Computed values

[r2SCAN] orthorhombic TaCoB (Pnma): computed bandgap energy = 0.0 eV
[r2SCAN] trigonal KSrSc6Au8Ge8 (P3): computed bandgap energy = 0.0 eV
[G0W0 with spin-orbit coupling] orthorhombic BiGaSe3 (Ama2): computed bandgap energy = 1.8 eV
[r²SCAN+rVV10] cubic Cu10Al6TiTe16 (I-43m): computed bandgap energy = 1.3 eV